Computed values

With DFT (PBEsol), we obtain for Cd1 Hg1 O2 [R$\bar{3}$m, No. 166] (remark: doubtful) a lattice thermal conductivity along the c axis at 300 K of 12.88 W/(m K).
Calculations on Ba1 O6 Pt1 W1 [P312, No. 149] with r2SCAN meta-GGA yield a volume of 15.4 Å³/atom.
With HSE03+SOC, we obtain for Sc3SbBi2 [P-3m1] a calculated band gap of 0.00 eV.
Calculations on As3 Ba4 Bi1 O10 [P1, No. 1] with SevenNet-0+D3(BJ) (machine-learned potential) yield an energy of formation of -2.14 eV/atom.
With DFT-LDA, we obtain for Au5 In1 [P$\bar{6}$2m, No. 189] a volume of 17.2 Å³/atom.
Calculations on indium tantalate [F$\bar{4}$3m, No. 216] with r2SCAN+D3(BJ)-ATM yield a mean electronic relative permittivity of 2.198, a long-wavelength refractive index (mean over directions) of 1.483 and a birefringence (extraordinary less ordinary index) of 0.000.
With DFT (PBEsol), we obtain for La2AuZnAg2 [Cm] an energy of formation of -0.45 eV/atom.
With DFT (PBEsol), we obtain for Se5 Te3 Y4 [Fmm2, No. 42] (remark: doubtful: the cell and its end members may not have kept one structure) an energy of mixing from YTe2 and YSe2 in the P4/nmm structure of 34.58 meV/atom.
With HSE06 hybrid DFT, we obtain for Al4 As4 Ga4 P3 Sb1 [Pm, No. 6] a highest zone-centre vibration of the computed cell of 439.8 cm⁻¹ and an energy of mixing from Ga8P3As4Sb and Al8P3As4Sb in the Pm structure of 3.178 meV/atom.
Calculations on Nb1 Pd2 V1 [P4/mmm, No. 123] with optB88-vdW (remark: doubtful) yield a mean Fermi velocity of 3.819 10⁵ m/s.
With HSE06 hybrid DFT, we obtain for Au1 Co2 Hf1 [P4/mmm, No. 123] a density of states within about 0.4 eV of the Fermi level of 0.429 states/eV per atom, a spin polarisation near the Fermi level of -22.42 % and a largest spin moment on one atom of 1.504 μB.
Calculations on Pd7 Te1 [Fm$\bar{3}$m, No. 225] with vdW-DF3-opt1 yield an energy of formation of -0.10 eV/atom.
With HLE17, we obtain for SrLaAuSTe2 [Cmcm] a calculated band gap of 0.77 eV.
With DFT (PBEsol), we obtain for Rb2MgGeTe4 [I-42m] (-0.8% biaxial strain in the (100) plane) a volume of 33.6 Å³/atom.
Calculations on Ba2 O9 Sc4 Sr1 [R$\bar{3}$m, No. 166] with rigid-ion Morse (force field) (remark: doubtful: the cell and its end members may not have kept one structure) yield an energy of mixing from Ba3Sc4O9 and Sr3Sc4O9 in the R-3m structure of 17.75 meV/atom.
Calculations on infinite-layer CaCuO$_{2}$ with DFT (PBEsol) yield an energy of formation of -1.88 eV/atom.
With DFT (PBEsol), we obtain for Ca1 O6 Sc2 Ti1 [R3, No. 146] a bulk modulus of 168 GPa.
With PET-OMat-S (machine-learned potential), we obtain for Ge3 Si5 [P$\bar{4}$m2, No. 115] ((110)-plane biaxial strain: +1.2%) an energy relative to the unstrained cell of 2.614 meV/atom and a mean in-plane stress, positive in tension of 1.633 GPa.
Calculations on C1 N2 Nb3 Ti1 [Immm, No. 71] with MACE-MPA-0 (machine-learned potential) yield a bulk modulus of 276 GPa.
With r2SCAN+rVV10, we obtain for Nb1 Ru1 Ta1 [Fmmm, No. 69] a density of states within about 0.2 eV of the Fermi level of 0.929 states/eV per atom.
Calculations on Li3SbTe4 [I-42m] with r2SCAN meta-GGA yield a volume of 32.4 Å³/atom.
Calculations on Cd1 Mg1 S1 Te3 Zn2 [Cm, No. 8] with r2SCAN meta-GGA yield a mean distance from S to its 4 nearest neighbours of 2.480 Å and a mean distance from Te to its 4 nearest neighbours of 2.719 Å.
With PET-OMAD-S+D3(BJ) (machine-learned potential), we obtain for Cl5 H2 In1 [P1, No. 1] a lowest optical phonon at the zone centre (negative if imaginary) of 50.30 cm⁻¹.
With rSCAN, we obtain for TiRuNiZn [Pmmm] a volume of 13.0 Å³/atom.